Simulation summary

## FrRb3Se2 (P-4m2, #115), neutral rubidium vacancy defect (site 1 of 3), 24-atom cell, μ_i = μ_i(pure element)
DFT-HSE06 results
remark: doubtful: it includes the strain energy of another functional's geometry
defect formation enthalpy ΔH_f: 2.66 eV

## LaRuSbO6 (P312)
DFT-PBEsol results
net magnetization: 0.22 μB per atom

## SrMg2Rh2(100) surface (P4/mbm, #127), 11.6 Å slab
DFT-HSE06 results
calculated band gap: 0.00 eV

## MoVS3Se, iodine-on-sulfur substitution (site 2 of 3) in a sheet, 5.56% I doping
DFT-PBEsol results
remark: doubtful
vacuum work function: 5.85 eV

## Zr2V3Ir (P63/mmc), (10-10) surface, 4.4 Å film
DFT-r2SCAN results
surface energy σ: 2.40 J/m^2

## Fe2TlSnO6 (R3, #146)
PBEsol+DMFT results
maximum long-time d-shell magnetic moment in the paramagnetic phase: 4.753 Bohr magnetons
highest instantaneous on-site magnetic moment of the d electrons: 4.777 Bohr magnetons

## HfNi6Sn (P4/mmm, #123), neutral hafnium vacancy defect, 32-atom cell, μ_i = μ_i(pure element)
SevenNet-l3i5 (machine-learned potential) results
defect formation enthalpy ΔH_f: 3.85 eV

## Ba2Au2SnAs (P-6m2, #187), neutral barium vacancy defect, 24-atom cell, μ_i = μ_i(pure element)
DFT-HSE06 results
remark: doubtful: it includes the strain energy of another functional's geometry
defect formation enthalpy ΔH_f: 3.97 eV

## Ti6Ru4CuRh (I4/mmm, #139)
optB88-vdW results
mean density of states in a window of roughly ±0.4 eV centred on E_F: 0.636 states/eV per atom

## TiPt2CuAl2 (P2/m), (110) surface, 3.8 Å film
DFT-r2SCAN results
mean nearest-neighbor separation: 2.408 Å
slab thickness between the outermost nuclei: 2.431 Å
minimum distance between any two atoms: 2.366 Å

## V5GaAl2(100) surface (I4/mmm, #139), 5.5 Å slab
DFT-PBEsol results
mean density of states in a window of roughly ±0.2 eV centred on E_F: 0.896 states/eV per atom

## LiBrF4 (I-4)
DFT-PBEsol results
shear modulus (VRH average): 4.24 GPa
aggregate Young's modulus Y (VRH): 10.87 GPa
elastic stiffness constant C11: 26.62 GPa
elastic stiffness constant C12: -4.13 GPa

## BaPtTeO6(11-20) surface (P312, #149), 5.3 Å slab
optPBE-vdW results
remark: doubtful: it includes the strain energy of another functional's geometry
surface energy σ: 1.19 J/m^2

## Ir5Ge7 (I4mm), Fe substituting for Ir (5-fold site), 1 in 15
DFT (LDA) results
remark: doubtful: it includes the strain energy of another functional's geometry
substitutional energy: 0.36 eV

## ScAg8Zn4 (C2/m, #12)
TM results
mean density of states in a window of roughly ±0.4 eV centred on E_F: 0.436 states/eV per atom

## CoCrP2(001) surface (P2_1/m, #11), 11.6 Å slab
HSE03 results
calculated band gap: 0.00 eV

## IrRhCoCu (P3m1, #156), nickel-on-cobalt substitution, substituted fraction x = 1/9
DFT-r2SCAN results
remark: doubtful: it includes the strain energy of another functional's geometry
substitutional energy: 0.14 eV

## TaPt2, (001) surface slab, film thickness ca. 8 Å, Miller–Bravais indices {11-20} in the underlying hexagonal lattice
DFT-PBEsol results
mean density of states in a window of roughly ±0.2 eV centred on E_F: 0.511 states/eV per atom

## TaCr2 (Fd-3m), Pt substituting for Ta, 1 in 8
r²SCAN+SOC results
substitutional energy: 0.08 eV

## SrHOI (P6_3mc, #186)
mBEEF results
calculated largest eigenvalue gap in the neighborhood of the Fermi level: 4.663 eV
calculated E_gap (HOMO-LUMO): 4.663 eV

## SrYZn2Ga2 (C2/m), Ta substituting for Sr, 1 in 4
HSE12s results
mean density of states in a window of roughly ±0.4 eV centred on E_F: 0.278 states/eV per atom

## Cs2NiCl5 (I4mm), (100) surface, 10.8 Å film
DFT-HSE06 results
surface energy σ: 0.11 J/m^2

## Hf3WC4 (C2/m)
r²SCAN+SOC results
calculated band gap: 0.00 eV

## HfMoN (P4/nmm, #129)
DFT-PBEsol results
K_0: 273 GPa

## Sr2ZrAlO6 (Fm-3m, #225), vanadium-on-zirconium substitution, substituted fraction x = 1/4
r²SCAN+SOC results
mean density of states in a window of roughly ±0.4 eV centred on E_F: 0.398 states/eV per atom

## Hf2Au2In (P42/mnm), Sn substituting for In, 1 in 8
DFT-HSE06 results
remark: doubtful: it includes the strain energy of another functional's geometry
substitutional energy: 0.32 eV

## Ti2SiAsTe2 (P-4m2, #115), 2D sheet, layer count 3
r²SCAN+D3(BJ) results
remark: doubtful
cleavage energy E_cl: 0.48 J/m^2

## Ti3Ni2Si3 (Cmcm, #63), neutral nickel vacancy defect, 48-atom cell, μ_i = μ_i(pure element)
vdW-DF2 results
remark: doubtful: it includes the strain energy of another functional's geometry
defect formation enthalpy ΔH_f: 1.07 eV

## Mn2Fe3Co2(110) surface (C2/m, #12), 11.4 Å slab
DFT-r2SCAN results
vacuum work function: 4.15 eV

## BaNi4Ga6 (P-6m2), neutral Ni vacancy (8-fold site), 33-atom cell
DFT-PBEsol results
mean density of states in a window of roughly ±0.4 eV centred on E_F: 0.454 states/eV per atom

## CsK2CoO2 (I4/mmm, #139)
PBEsol+U results
highest spin moment of any atom: 1.845 Bohr magnetons

## Ti4AuAsN2 (P-6m2), P substituting for As, 1 in 4
PET-OMAD-S (machine-learned potential) results
substitutional energy: -0.62 eV